Calculated properties

A V_O-C_O pair in periclase (MgO) (in the lowest-lying minimum on its diffusion path) was studied in DFT-PBEsol (remark: not checked against measurements), where its relaxation volume of the defect with charge 0 equals 9.7 Å3.
Within DFT-HSE06, Ge_Si in 4H-SiC (P6₃mc, hexagonal) (lowest-energy configuration for each charge state) (remark: not checked against measurements) is found to have a relaxation volume of the defect with charge 0 of 3.0 Å3, a rate of change of formation energy with (001) in-plane biaxial tensile strain at charge 0 of -78 meV/% and a strain coefficient of the formation energy for uniaxial stress along [100], tension positive, charge state q = 0 of -31 meV/%.
Fe_Zr in monoclinic ZrO₂ (lowest-energy configuration for each charge state) was studied in DFT-r2SCAN (remark: not checked against measurements), where its Ω_rel for q = -1 with E_F at the valence-band maximum equals -1.6 Å3 and its V_rel (q = -1, E_F = CBM) equals -1.7 Å3.
C trapped at a vacancy of Al in RhAl (Pm-3m) (C next to 1 Al and 4 Rh) was studied in DFT-r2SCAN (remark: rough, from a coarse k-mesh), where its Ω_rel equals 0.8 Å3.